crystal & method & relative energy of the zincblende structure in the random-phase approximation [meV/atom] \\
\hline
rock-salt PbPo & the RPA on a second structure type (on r2SCAN's orbitals) & 315 \\